Calculated properties

N_O in a-InGaZnO4 (charge 0, with N bonded to Ga at 1.90 Å, Zn at 1.91 Å, In at 2.12 Å) was studied in DFT (r2SCAN) (remark: a learned potential made the glass), where its Bader partial charge on that nitrogen equals -1.13 e. A surface Si atom (bonded to 3 O, and to O of the adsorbate; 3.3 Å below the adsorbate-free surface's top heavy atom) beside reacted Hf(OMe)4 (split into C3H9HfO3 (on O) and CH3O (on Si)) on a-SiO2 (4.1 F/nm²) (θ = 0.69 nm⁻²) was studied in HSE06 ΔSCF on r2SCAN+rVV10 geometries (remark: its lab check passed, but had no case like this; one small patch, and a learned potential made the glass; the surface is metastable, as it has a lower form; other products may be lower), where its binding energy Eb of the silicon 2p3/2 level with respect to the vacuum level of the surface without adsorbates (calibrated to one measured line) equals 109.28 eV and its binding energy offset of the silicon 2p3/2 photoemission peak from the substrate's own peak equals -0.29 eV.